Calculations on V2CAs in P63/mmc with AM05 yield a net magnetization of 0.00 Bohr magnetons per atom. Calculations on orthoferrite YbFeO3 with r2SCAN+D3 (remark: in its own antiferromagnetic order) yield a net magnetization of 0.00 Bohr magnetons per atom. As measured, it has a saturation moment per atom of 0.009 μB (orthoferrite, in a saturating field, weak ferromagnetic moment of canted antiferromagnet).